Simulation summary

IrO2 (space group P42/mnm), dissolved Be, rich limits set by the pure elements or spontaneous vacancies, ignoring other compounds; r2SCAN (remark: this method missed its lab check; this route is in doubt); equilibrium activation energy for diffusion by the Ir vacancy mechanism, relative to its most stable site (Ir-rich limit): 7.61 eV; O-rich equilibrium activation enthalpy of diffusion via V_Ir, with its most stable site as the zero of energy: 4.76 eV